Compound; System; Theory; Remark; Result
clean a-HfO2; ligand transfer O* + COCl2 → O-COCl* + Cl*, which hands Cl to a top Hf atom (originally bonded to 5 O), in-plane supercell area: 1.19 nm2; transition-state theory on r2SCAN+rVV10; "not checked against measurements; one patch of a glass that a learned potential made"; "base-10 logarithm of the forward rate constant in s⁻¹ at 150 °C, with the adsorbed state as the initial state 7.9; base-10 logarithm of the forward rate constant in s⁻¹ at 250 °C, with the adsorbed state as the initial state 8.9; base-10 logarithm of the forward rate constant in s⁻¹ at 350 °C, with the adsorbed state as the initial state 9.5"
α-cristobalite SiO2(101) with 4.9 single silanols per nm²; "reaction O-AlEt2* + NH3 → O-AlEt(NH2)* + C2H6 (co-reactant's ligand exchange; following O-H* + AlEt3 → O-AlEt2* + C2H6; the grafted Al is bonded to one O and one OH of the surface), 1.63 nm² cell"; transition-state theory on ωB97M-V//r2SCAN+rVV10; r2SCAN+rVV10 missed its lab check on barriers; base-10 logarithm of the rate constant (s⁻¹) at 400 °C, with the adsorbed state as the initial state 6.2
Si(111):H with one H per top Si; "etch step (*Si)SiF3 + HF(g) + HF(g) → *SiH + HF(g) + SiF4(g) (HF breaking the last Si-Si back bond, with a second HF as the proton's relay; once the site has reacted with 2 HF), in-plane supercell area: 1.15 nm2"; transition-state theory on HSE06-D3(BJ)//r2SCAN+rVV10; r2SCAN+rVV10 missed its lab check on barriers; "base-10 logarithm of the forward rate constant in s⁻¹ at 25 °C, with the adsorbed state as the initial state -17.9; base-10 logarithm of the forward rate constant in s⁻¹ at 250 °C, with the adsorbed state as the initial state -5.1; base-10 logarithm of the forward rate constant in s⁻¹ at 600 °C, with the adsorbed state as the initial state 1.7"
a-InGaZnO4 at a surface coverage of 6.9 OH/nm²; "reaction O-InMe(dmp)* + H2O → O-In(OH)(dmp)* + CH4 (co-reactant's ligand exchange; following O-H* + InMe2(dmp) → O-InMe(dmp)* + CH4; the grafted In is bonded to two O of the surface; dmp = 3-dimethylaminopropyl), computational cell spanning 1.16 nm^2"; transition-state theory on rev-vdW-DF2//r2SCAN+rVV10; "r2SCAN+rVV10 missed its lab check on barriers; one patch of a glass that a learned potential made; the barrier may be largely the molecule's release from another site"; "log_10 k(300 °C) for barrier crossing by the adsorbed reactant (k in s⁻¹) 2.2; log_10 k(400 °C) for barrier crossing by the adsorbed reactant (k in s⁻¹) 3.9"